First-principles data

orthorhombic FeAl₆ (001) deposited on orthorhombic InGaN₂ (010) [wurtzite (10-10)] by r²SCAN+rVV10 → closest atomic contact across the interface 1.79 angstrom, interface dipole (ID) -0.07 eV